1. cobalt (space group Fm-3m, cubic), freestanding [100]-oriented nanowire, 0.48 nm in diameter,, 6 atoms per repeat: RPBE on rescaled PBEsol geometries (remark: this method missed its lab check on elements' work functions) work function 3.79 eV
2. an adlayer of PF3 on Al/Ir-terminated IrAl(110), 1.02 nm² cell: rev-vdW-DF2 work function at an adsorbate density of 3.9 nm⁻² 5.19 eV, mean atoms-in-molecules (Bader) net charge per adsorbate at 3.9 per square nanometre 0.05 e, work function at an adsorbate density of 4.9 nm⁻² 5.14 eV, mean atoms-in-molecules (Bader) net charge per adsorbate at 4.9 per square nanometre 0.03 e, work function at an adsorbate density of 5.9 nm⁻² 5.07 eV, mean atoms-in-molecules (Bader) net charge per adsorbate at 5.9 per square nanometre 0.04 e
3. rhodium silicide (space group Pnma, orthorhombic), unsupported 0.32-nm-thick nanosheet with (001) faces, made, 4 atomic layers, both faces Si-terminated and cut 0.93 Å above the next Rh layer: RPBE on rescaled r²SCAN geometries (remark: this method missed its lab check on elements' work functions; the relaxation wasn't fully converged) work function 4.61 eV
4. pseudomorphic Pt on 1L-MoS2, 3 monolayers: r²SCAN+rVV10 work function 5.22 eV, d_min between first-ML atoms and substrate S 2.32 Å, Bader partial charge per atom in the first layer -0.02 e, surface-layer spin moment per atom, magnitude, from Hirshfeld analysis 0.00 μB, d-band center (εd) of the topmost layer relative to EF -2.07 eV
5. H/Ir(111) with 1.3 H atoms nm⁻² adsorbed on the originally clean surface, 0.76 nm² cell: RPBE//r²SCAN+rVV10 (remark: r2SCAN+rVV10 missed its lab check on level shifts) work function 5.34 eV, work function change relative to the unmodified surface -0.02 eV
6. pseudomorphic iridium on silver (111), 2 monolayers: r²SCAN+rVV10 work function 5.59 eV, d_min between first-ML atoms and substrate Ag 2.85 Å, Bader partial charge per atom in the first layer -0.02 e, surface-layer spin moment per atom, magnitude, from Hirshfeld analysis 0.00 μB, d-band center (εd) of the topmost layer relative to EF -2.12 eV
7. ruthenium (space group P6_3/mmc, hexagonal), unsupported 0.7-nm-thick nanosheet with (10-10) faces, made, 6 atomic layers, both faces Ru-terminated and cut 0.78 Å above the next layer, with 8.7 O atoms/nm² adsorbed in an ordered layer on the top face: RPBE on rescaled r²SCAN geometries (remark: this method missed its lab check on elements' work functions) WF (avg. of top and bottom faces) 5.09 eV
8. pseudomorphic aluminum on rhodium (100), 3 monolayers: r²SCAN+rVV10 work function 4.34 eV, d_min between first-ML atoms and substrate Rh 2.53 Å, Bader partial charge per atom in the first layer 1.49 e, surface-layer spin moment per atom, magnitude, from Hirshfeld analysis 0.00 μB
9. single Li atom on unsupported graphene with a six-carbon hole (one ring) functionalized with H, one per rim atom on all 6 rim atoms, where it lands, in a periodic sheet of 72 atoms: r²SCAN+rVV10 work function of the atom-bearing side 3.14 eV
10. H/Al(100) with 3.1 H atoms nm⁻² adsorbed on the originally clean surface, 1.27 nm² cell: r²SCAN+rVV10 (remark: this method missed its lab check on level shifts) work function 4.36 eV, work function change relative to the unmodified surface -0.06 eV
11. an adlayer of SiH on Si-terminated tetragonal MoSi2(112), 1.24 nm² cell: rev-vdW-DF2 (remark: the surface itself rearranges; at best metastable in rev-vdW-DF2) work function at an adsorbate density of 12.1 nm⁻² 4.52 eV, mean atoms-in-molecules (Bader) net charge per adsorbate at 12.1 per square nanometre -0.02 e, work function at an adsorbate density of 12.9 nm⁻² 4.47 eV, mean atoms-in-molecules (Bader) net charge per adsorbate at 12.9 per square nanometre -0.02 e
12. tantalum (space group Im-3m, cubic), freestanding [111]-oriented nanowire, 0.75 nm in diameter,, 7 atoms per repeat: RPBE on rescaled r²SCAN geometries (remark: this method missed its lab check on elements' work functions) work function 3.64 eV